Formula; System; Theory; Remark; Thermodynamic threshold energy at 0 K [eV]
I⁻ + AlI2⁺ ion-pair channel of gas-phase AlI3 under electron impact; -; CCSD(T)//ωB97X-D3(BJ); not checked against measurements; 7.52
gas-phase dissociative ionization e⁻ + AlCl(OSiMe3) → Al(OSiMe3) + Cl⁺ + 2 e⁻; -; PBE0-D3(BJ)//ωB97X-D3(BJ); not checked against measurements; 16.07
gas-phase dissociative electron attachment e⁻ + InMeF(dmp) → InMeF⁻ + dmp; dmp: 3-dimethylaminopropyl; r2SCAN-D4//ωB97X-D3(BJ); not checked against measurements; 1.24
ion-pair dissociation of gaseous Y(NH2) into Y⁺ and NH2⁻ by electron impact; -; B2GP-PLYP-D3(BJ)//ωB97X-D3(BJ); "not checked against measurements; a ground state's spin is unsure"; 9.79
gas-phase dissociative ionization e⁻ + AlMe(NMe3) → Al(NMe3) + CH3⁺ + 2 e⁻; -; PBE0-D3(BJ)//ωB97X-D3(BJ); not checked against measurements; 12.80
O⁻ + POBr⁺ ion-pair channel of gas-phase PO2Br under electron impact; -; PBE0-D3(BJ)//ωB97X-D3(BJ); not checked against measurements; 14.04
dissociative (e,2e) reaction of gas-phase BHI leading to neutral BH and the I⁺ ion; -; ωB97M-V//ωB97X-D3(BJ); not checked against measurements; 12.98
BF(NH2)⁺ formation from gas-phase BF2(NH2) (e⁻ + BF2(NH2) → BF(NH2)⁺ + F + 2e⁻); -; r2SCAN-D4//ωB97X-D3(BJ); not checked against measurements; 14.46
ionizing electron–RuBr(CO)4 collision producing RuBr(CO)3 + CO⁺ + 2e in the gas phase; -; B2GP-PLYP-D3(BJ)//ωB97X-D3(BJ); not checked against measurements; 15.25
gas-phase dissociative ionization e⁻ + tBuBr → tBu + Br⁺ + 2 e⁻; parent molecule: tert-butyl bromide; ωB97M-V//ωB97X-D3(BJ); -; 14.60
reaction SiOF(OH)(g) + e⁻ → SiOF⁺(g) + OH⁻(g) + e⁻; -; r2SCAN-D4//ωB97X-D3(BJ); not checked against measurements; 13.72
the gas-phase dissociative electron attachment e⁻ + WOBr3 → WOBr2 + Br⁻; -; PBE0-D3(BJ)//ωB97X-D3(BJ); "not checked against measurements; a ground state's spin is unsure"; -0.05
gas-phase dissociative ionization e⁻ + PH2(NMe2) → PH(NMe2) + H⁺ + 2 e⁻; -; r2SCAN-D4//ωB97X-D3(BJ); not checked against measurements; 16.58
electron-impact dissociative attachment of CHClI2 gas forming CClI2 and H⁻; -; B2GP-PLYP-D3(BJ)//ωB97X-D3(BJ); not checked against measurements; 3.30
electron-impact dissociative attachment of SiClBrI gas forming SiBrI and Cl⁻; -; ωB97M-V//ωB97X-D3(BJ); not checked against measurements; -0.77
the gas-phase dissociative electron attachment e⁻ + C3H6 → allyl⁻ + H; parent molecule: propene, allyl: allyl radical; PBE0-D3(BJ)//ωB97X-D3(BJ); not checked against measurements; 3.13
gas-phase dissociative ionization e⁻ + iPrCp → C5H4⁺ (SMILES [C]1C=CC=C1) + iPr + 2 e⁻; parent molecule: isopropylcyclopentadienyl radical; CCSD(T)//ωB97X-D3(BJ); not checked against measurements; 13.01
the gas-phase dissociative ionization e⁻ + SiCl3(NH3) → SiCl3⁺ + NH3 + 2 e⁻; -; PBE0-D3(BJ)//ωB97X-D3(BJ); not checked against measurements; 8.31
gas-phase dissociative electron attachment e⁻ + SnCl2(NCMe) → SnCl2⁻ + MeCN; NCMe: acetonitrile; r2SCAN-D4//ωB97X-D3(BJ); not checked against measurements; -1.02
the gas-phase dissociative ionization e⁻ + InMe2Ph → InMePh⁺ + CH3 + 2 e⁻; -; r2SCAN-D4//ωB97X-D3(BJ); not checked against measurements; 8.27
reaction CClBr(g) + e⁻ → CCl⁻(g) + Br(g); -; B2GP-PLYP-D3(BJ)//ωB97X-D3(BJ); not checked against measurements; 1.36
gas-phase dissociative ionization e⁻ + ZnMe(OPh) → Zn(OPh) + CH3⁺ + 2 e⁻; -; PBE0-D3(BJ)//ωB97X-D3(BJ); not checked against measurements; 13.14
gas-phase ion-pair formation e⁻ + Ge(NMe2)3 → Ge(NMe2)2⁺ + NMe2⁻ + e⁻; -; ωB97M-V//ωB97X-D3(BJ); not checked against measurements; 7.88
gas-phase ion-pair formation e⁻ + Ta(NEt)H3 → Ta(NEt)H2⁺ + H⁻ + e⁻; -; ωB97M-V//ωB97X-D3(BJ); not checked against measurements; 9.71